compound	space group	functional	result
LiCeBi<sub>2</sub>	P4/nmm, #129	r2SCAN+rVV10	field gradient Vzz (Li) 0.01 ×10²¹ V/m²
perite PbBiO<sub>2</sub>Cl	-	r²SCAN	field gradient Vzz (O) 3.18 ×10²¹ V/m²; field gradient's asymmetry (O) 0.96; quadrupole coupling size (O) 1.97 MHz; highest NQR line (O) 0.525 MHz; field gradient Vzz (Cl) 0.50 ×10²¹ V/m²; field gradient's asymmetry (Cl) 0.15
CsCu<sub>2</sub>MoBr<sub>8</sub>	C2/m, #12	r2SCAN+U+rVV10	field gradient Vzz (Cs) -5.27 ×10²¹ V/m²; field gradient's asymmetry (Cs) 0.74; quadrupole coupling size (Cs) 0.437 MHz; highest NQR line (Cs) 0.088 MHz; field gradient Vzz (Cu) 10.8 ×10²¹ V/m²; field gradient's asymmetry (Cu) 0.71
HgZnCoF<sub>6</sub>	P-31c, #163	r2SCAN+U	field gradient Vzz (Zn) 1.69 ×10²¹ V/m²; field gradient's asymmetry (Zn) 0.00; quadrupole coupling size (Zn) 4.98 MHz; highest NQR line (Zn) 1.49 MHz; field gradient Vzz (Co) 10.0 ×10²¹ V/m²; field gradient's asymmetry (Co) 0.00